Calculated properties

| crystal | space group | case | functional | remark | result |
|---|---|---|---|---|---|
| Pt2Si | I4/mmm | Fe substituting for Pt, 1 in 16 | DFT-PBEsol | - | ΔE_sub 0.60 eV |
| ordered InP₀.₇₅Sb₀.₂₅ | P3m1, No. 156 | neutral Sb-on-In antisite (site 3 of 4), 32-atom cell, from the pure elements | DFT-r2SCAN | - | E_f 2.15 eV |
| NbO₅Ta | Pm, No. 6 | neutral O vacancy (next to 2 Nb), 28-atom cell, from the pure elements | optB88-vdW | doubtful: it includes the strain energy of another functional's geometry | E_f 5.04 eV |
| ordered Ge₁.₅Si₁.₅N₄ | Pm, No. 6 | neutral Si vacancy (site 2 of 3), 28-atom cell | DFT-PBEsol | - | computed largest gap near EF 2.289 eV; computed HOMO-LUMO gap 0.000 eV |
| MgZn2Se3 | P3m1 | (11-20) surface, 8.1 Å film | DFT-HSE06 | - | electron affinity χ 3.29 eV |
| lanthanum yttriate(112̄0) slab | P3̄m1, No. 164 | 7.5 Å film | DFT-r2SCAN | - | ionization potential 4.30 eV |
| chalcopyrite CuGaSe2 | I-42d | (110) surface, 11.9 Å film | WC | - | ionization potential 5.15 eV |
| D019 Fe₃Ga(0001) slab | P6₃/mmc, No. 194 | 6.2 Å film | DFT-PBEsol | - | average DOS within approximately ±0.2 eV of the Fermi level 1.048 states/eV per atom; degree of spin polarisation around EF -38.67 %; max. atomic spin moment ms 2.359 Bohr magnetons |